| Compound | System | Functional | Result |
|---|---|---|---|
| gaseous OsBr | name: osmium monobromide | ωB97M-V//ωB97X-D3(BJ) | Os 6s weight in the hole orbital created by vertical ionization 51 %; Os 5d weight in the hole orbital created by vertical ionization 47 %; hole-orbital RMS radius (vertical ionisation) 1.5 Å |
| gaseous OsS | name: osmium monosulfide | ωB97M-V//ωB97X-D3(BJ) | Os 6s weight in the hole orbital created by vertical ionization 57 %; Os 5d weight in the hole orbital created by vertical ionization 38 %; S 3p weight in the hole orbital created by vertical ionization 4 %; hole-orbital RMS radius (vertical ionisation) 1.6 Å |